Computed values

| Formula | Symmetry | Case | Theory | Remark | Result |
|---|---|---|---|---|---|
| In3AlN4 | Cm | Fe on In's site, site 2a at 0 0 0, in equilibrium with the phases into which the crystal would decompose | r²SCAN with HSE06 band edges | - | formation energy with Fermi level at valence band top (charge +3) -0.40 eV; formation energy with Fermi level at valence band top (charge +2) -0.56 eV |
| Ti2O2F3 | Cc | - | r²SCAN+U | - | other spins edge below the valence band top 2.65 eV; other spins edge above the conduction band bottom 0.09 eV |
| zircon-type erbium phosphate | - | substitutional zirconium on the erbium site (Zr_Er) | r²SCAN with HSE06 band edges | - | unpaired electrons outside 4f shells (charge -1) 2 |
| monoclinic zinc tungstate | - | substitutional chlorine on the oxygen site (Cl_O), site 4g at 0.24 0.12 0.6 | r²SCAN with HSE06 band edges | - | transition level below conduction band (+1/0) 0.70 eV; transition level below conduction band (0/-1) 0.66 eV |
| AuCoSrP | P4/nmm | 197Au Mössbauer spectrum | r²SCAN | - | quadrupole splitting (Au) 4.24 mm/s; field gradient Vzz (Au) 40.0 ×10²¹ V/m²; field gradient's asymmetry (Au) 0.00 |
| AgBaAs | P6_3/mmc | barium interstitial (Ba_i), in the growth that favours it most | r²SCAN+rVV10 with HSE06 band edges | - | formation energy with Fermi level at valence band top (charge -2) 6.86 eV |
| SnRh2Mg4Si | P-6m2 | - | r²SCAN | - | daylight through a 10 nm film 32 % |
| AlAuSc4C2 | P-6m2 | - | r²SCAN | - | field gradient Vzz (Au) 10.8 ×10²¹ V/m²; field gradient's asymmetry (Au) 0.00; quadrupole coupling size (Au) 142 MHz; highest NQR line (Au) 71.1 MHz |
| Rb3AuGe4 | Pmmn | - | r²SCAN | - | field gradient Vzz (Au) -46.6 ×10²¹ V/m²; field gradient's asymmetry (Au) 0.11; quadrupole coupling size (Au) 616 MHz; highest NQR line (Au) 309 MHz |
| Ta2NbAu | Cmmm | - | r²SCAN | - | field gradient Vzz (Au) -24.7 ×10²¹ V/m²; field gradient's asymmetry (Au) 0.57; quadrupole coupling size (Au) 327 MHz; highest NQR line (Au) 172 MHz |
| AlSm3C | Pm-3m | electrons in the conduction band | HSE06 | - | Seebeck coefficient at 600 K (doping 1e+18 per cm³) 20 μV/K; Seebeck coefficient at 600 K (doping 1e+19 per cm³) 18 μV/K; Seebeck coefficient at 600 K (doping 1e+20 per cm³) -3 μV/K; Seebeck coefficient at 600 K (doping 1e+21 per cm³) -71 μV/K |
| FeAg2GeS4 | I-4 | - | r²SCAN | - | rms displacement at 298 K (Ag, c) 0.177 Å; rms displacement at 298 K (Ag, perpendicular to c) 0.163 Å; rms displacement at 298 K (Fe, c) 0.108 Å; rms displacement at 298 K (Fe, perpendicular to c) 0.114 Å; rms displacement at 298 K (Ge, c) 0.100 Å; rms displacement at 298 K (Ge, perpendicular to c) 0.100 Å |
| HAsTeO5 | P2_1/c | - | r²SCAN+rVV10 | - | rms displacement at 298 K (H, a) 0.172 Å; rms displacement at 298 K (H, b) 0.126 Å; rms displacement at 298 K (H, c) 0.167 Å; rms displacement at 298 K (As, a) 0.087 Å; rms displacement at 298 K (As, b) 0.086 Å; rms displacement at 298 K (As, c) 0.093 Å |
| AlCa5 | C2/m | - | r²SCAN | - | calculated band gap 0.00 eV |
| SnLaBa2S5 | Cmc2_1 | - | HSE06 with spin–orbit coupling | - | undoped Seebeck coefficient with scattering by density of states (300 K) 3 μV/K; undoped Seebeck coefficient with scattering by density of states (600 K) 6 μV/K; undoped Seebeck coefficient with scattering by density of states (900 K) 9 μV/K |
| Ca2IrCdN | P4/mmm | 193Ir Mössbauer spectrum | r²SCAN | - | quadrupole splitting (Ir) -6.30 mm/s; field gradient Vzz (Ir) -40.9 ×10²¹ V/m²; field gradient's asymmetry (Ir) 0.00 |
| Ru3Cr | P6_3/mmc | - | r²SCAN with spin–orbit coupling | - | orbital moments (spins along c, Ru) 0.035 μB; orbital moments (spins along a, Ru) 0.029 μB |
| Mn5VTa6 | Cmmm | - | r²SCAN with spin–orbit coupling | - | magnetic anisotropy constant 0.038 MJ/m³; magnetic anisotropy energy 0.041 meV per magnetic atom |
| non-crystalline Fe59B32Co9 | - | - | r²SCAN | a learned potential made the glass; the density missed its lab check | mean coordination by solid-angle shells 11.920; mean bond length by solid-angle shells 2.392 Å |
| In2RhRuLa6 | R-3 | - | r²SCAN | - | elastic constant (C15) -0.4 GPa |
| LiPbC2O6 | R-3 | - | r²SCAN shifted to the HSE06 gap | - | refractive index at 589 nm (across c) 1.75; refractive index at 589 nm (along c) 2.03 |
| Au4SrAs2 | P4_2/mnm | - | r²SCAN | - | quadrupole coupling size (Au) 113 MHz; highest NQR line (Au) 58.6 MHz |
| AuZr4As | P4/mcc | - | r²SCAN | - | field gradient Vzz (Au) 11.6 ×10²¹ V/m²; field gradient's asymmetry (Au) 0.00 |
| C22H8F8 | P-1 | substitutional sulfur on the fluorine site (S_F), site 2i at 0.49 0.99 0.35, in the growth that favours it most | r²SCAN+rVV10 with HSE06 band edges | further charges may be stable | formation energy with Fermi level at valence band top (charge 0) 0.70 eV |